Simulation summary

[r2SCAN+rVV10] CsRbWO4 (I-4): volume = 30 Å^3/atom
[PBEsol] ordered ScCo2Sn0.5Ge0.5 (P4/nmm), in the unit cell of Sc2Ir4SnGe: density of states within about 0.4 eV of the Fermi energy = 0.842 states/eV per atom, polycrystalline shear modulus in the Voigt-Reuss-Hill approximation = 47.73 GPa, polycrystalline Young's modulus (Hill) = 118.8 GPa, C11 = 138.4 GPa, C12 = 74.86 GPa, C13 = 45.57 GPa
[r²SCAN] Ni9AuSn2 (P4/mmm): density of states within about 0.4 eV of the Fermi energy = 0.930 states/eV per atom, spin polarization around the Fermi energy = -45.09 %, largest local spin magnetic moment μ_spin = 0.639 μB
[r²SCAN] NaAg3HfS4 (Ima2): reciprocal of the direction-averaged inverse hole effective mass = 1.389 m0, ΔE relative to the P-43m configuration = 74.05 meV atom⁻¹
[HSE06+D3(BJ)] La2SeO5 (Aem2): volume = 16 Å^3/atom
[BEEF-vdW] LiZrCoPb (P42/mmc): density of states within about 0.4 eV of the Fermi energy = 0.442 states/eV per atom, spin polarization around the Fermi energy = -25.91 %, largest local spin magnetic moment μ_spin = 0.749 μB
[SCAN+rVV10] ZrTaSTe3 (P3m1), ε_biax = -1.5% in the (0001) plane: density of states within about 0.2 eV of the Fermi energy = 0.601 states/eV per atom, mean in-plane stress σ∥ (positive = tensile) = -1.464 GPa
[HSE06] Cd4AsSe2I (Aem2): computed VBM–CBM gap = 0.8 eV
[HSE06@PBE] ordered Ge0.5Si0.5O2 (P-42_1m), ε_biax = +0.8% in the (001) plane: computed VBM–CBM gap = 5.0 eV
[MACE-MPA-0 (machine-learned potential)] Co2PdSi2 (P4/mbm), ε_biax = -1.2% in the (100) plane: strain-induced change in total energy = 2.907 meV atom⁻¹, mean in-plane stress σ∥ (positive = tensile) = -3.383 GPa
[LDA (VWN)] L12 Fe3Ga (Pm-3m), -2.25% [111] uniaxial strain: magnetic moment = 1.7 Bohr magnetons per atom
[HSE06] TlCdCrBr6 (P312): largest local spin magnetic moment μ_spin = 3.029 μB
[MACE-MPA-0 (machine-learned potential)] HfCrPt6 (P4/mmm): C44 = 110.4 GPa, Voigt-Reuss-Hill Poisson ratio ν_VRH = 0.322, polycrystalline P-wave velocity = 4.426 km/s, transverse sound velocity vt of the polycrystalline aggregate = 2.270 km/s, Debye temperature ΘD from the average sound velocity = 301.5 K
[PBEsol] NiPbH6 (R-3m): computed direct band gap = 2.118 eV
[PBEsol+SOC] Pu4LaCo3 (I4/mcm): magnetic moment = 2.2 Bohr magnetons per atom
[PBEsol] L12 Pt3Ge: density of states within about 0.2 eV of the Fermi energy = 0.378 states/eV per atom, avg. Fermi velocity vF = 3.315 10⁵ m/s, polycrystalline shear modulus in the Voigt-Reuss-Hill approximation = 56.15 GPa, polycrystalline Young's modulus (Hill) = 156.3 GPa, C11 = 300.1 GPa, C12 = 210.4 GPa